1. P2O5 (Fdd2): HSE06, of the electrons alone, at long wavelengths birefringence 0.045, refractive index 1.525 [lab value: size of the birefringence 0.044 (orthorhombic (metastable)), refractive index 1.545 (orthorhombic, at 589 nm, least principal value, metastable phase)]
2. Tl2Se2S (Cmc21): r2SCAN, of the electrons alone, at long wavelengths birefringence 0.344, refractive index 3.187
3. Y5As2O10(N3) (C2/m): r2SCAN, of the electrons alone, at long wavelengths birefringence 0.131, refractive index 2.000
4. TiO(C4O4) (P4): r2SCAN, of the electrons alone, at long wavelengths birefringence 0.370, refractive index 2.090
5. potassium gold telluride (KAuTe) (Cmcm): r2SCAN, of the electrons alone, at long wavelengths birefringence 0.554, refractive index 2.290
6. glaserite-type Tl2MoO4 (P-3m1): r2SCAN, of the electrons alone, at long wavelengths birefringence 0.005, refractive index 2.100
7. Cs2Cd(SeO3)2 (R-3m): HSE06, of the electrons alone, at long wavelengths birefringence 0.121, refractive index 1.725
8. TaCN3 (R-3c): HSE06, of the electrons alone, at long wavelengths birefringence 0.299, refractive index 3.091
9. potassium sodium aluminum selenide (KNaAl2Se4) (I422): r2SCAN, of the electrons alone, at long wavelengths birefringence 0.190, refractive index 2.183
10. potassium sodium thallium chloride (KNaTl2Cl6) (R3): r2SCAN, of the electrons alone, at long wavelengths birefringence 0.016, refractive index 1.803
11. RbTlSb2Te4 (R-3m): r2SCAN, of the electrons alone birefringence 1.505, refractive index 4.117
12. LaIBr2 (P21/m): r2SCAN, of the electrons alone birefringence 0.141, refractive index 2.145
13. Li2BeSe2 (Ibam): r2SCAN, of the electrons alone birefringence 0.102, refractive index 2.121
14. BiTeI (Pnma): r2SCAN, of the electrons alone, at long wavelengths birefringence 0.610, refractive index 3.209
15. NaBi(CO3)2 (C2/c): HSE06, of the electrons alone, at long wavelengths birefringence 0.248, refractive index 1.753
16. RbTaOCl4 (P2/c): r2SCAN, of the electrons alone, at long wavelengths birefringence 0.058, refractive index 1.837
17. AuPO4 (Ibam): r2SCAN, of the electrons alone birefringence 0.630, refractive index 2.095
18. Tl2CO3 (C2/m): HSE06, of the electrons alone, at long wavelengths birefringence 0.155, refractive index 1.850
19. cesium yttrium mercury telluride (CsYHgTe3) (Cmcm): r2SCAN, of the electrons alone, at long wavelengths birefringence 0.547, refractive index 2.609
20. Tl2ZnGeTe4 (I-42m): r2SCAN, of the electrons alone, at long wavelengths birefringence 0.149, refractive index 3.550
21. GaPO4 (I-4): r2SCAN, of the electrons alone, at long wavelengths birefringence 0.014, refractive index 1.553 [lab value: GaPO4 (cristobalite type): refractive index 1.56 (at 589 nm)]
22. LiCuZrS3 (Cmc21): r2SCAN, of the electrons alone, at long wavelengths birefringence 0.783, refractive index 2.882
23. Ca2MgN2 (Cmc21): r2SCAN, of the electrons alone, at long wavelengths birefringence 0.088, refractive index 2.365
24. LuIn8P9S36 (I-4): r2SCAN, of the electrons alone, at long wavelengths birefringence 0.039, refractive index 2.296